Simulation summary

Task: estimate the hybrid DFT (HSE06) result for orthorhombic Ta3TiCo2 (Fmm2).
Answer: V/N 15.0 Å³ per atom

Q: What does DFT (PBEsol) give for Gd3CsNa2S6 (C2/m)?
A: The V/N is 25.5 Å³ per atom.

Q: What does DFT (r2SCAN) give for BaRuCdH6 (Cm)?
A: The V/N is 12.1 Å³ per atom.

Q: What does r2SCAN+D3(BJ)-ATM+SOC give for Rb2AuCuSe2 (C2/m)?
A: The V/N is 33.3 Å³ per atom.

Task: estimate the DFT (PBEsol) result for monoclinic Sn7Ge6Pb3 (Pm).
Answer: V/N 31.2 Å³ per atom

Q: What does HSE12 give for cubic Ti3GaB (Pm-3m)?
A: The V/N is 14.9 Å³ per atom.

Q: What does DFT (PBEsol) give for tetragonal LiAgZnGeTe4 (I-4)?
A: The V/N is 29.1 Å³ per atom.

Task: estimate the hybrid DFT (HSE06) result for trigonal Pb2CdSSe2 (P-3m1).
Answer: V/N 26.2 Å³ per atom

Task: estimate the OFR2 result for La2NiZn (Amm2) (at 1.5 GPa).
Answer: V/N 23.8 Å³ per atom

Q: What does r2SCAN-L give for orthorhombic Ag2CdSnS2Se2 (Fmm2)?
A: The V/N is 26.6 Å³ per atom.

Task: estimate the AM05 result for tetragonal Ca2BeN2 (I4/mmm).
Answer: V/N 14.3 Å³ per atom

Task: estimate the rVV10 result for Pt3Te5Se (R3).
Answer: V/N 25.8 Å³ per atom